DFT results

initially bare Si(100), with buckled dimers (p(2×2)), then modified (added Cl: 1.7 per nm²), recoil ejection of Cl from the surface, kick along the outward normal to the Cl atom, which has 1 Cl-Si bond to the surface and is outermost, 1.18 nm² cell at 0 K, one trajectory after a recoil of 5.063 eV | r²SCAN molecular dynamics | net upward shift of the chlorine atom 10.15 fs into the trajectory: 0.51 angstrom | net upward shift of the chlorine atom 22.47 fs into the trajectory: 1.04 angstrom | net upward shift of the chlorine atom 37.7 fs into the trajectory: 1.57 angstrom | net upward shift of the chlorine atom 57.33 fs into the trajectory: 2.09 angstrom | net upward shift of the chlorine atom 80.94 fs into the trajectory: 2.58 angstrom